Q: What does HSE give for Cd2Hg2Se2TeS (space group Cmm2, No. 35) (remark: doubtful: it includes the strain energy of another functional's geometry)?
A: The mixing energy relative to HgCdSeTe and HgCdSeS in the Pmm2 structure is 8.674 meV per atom.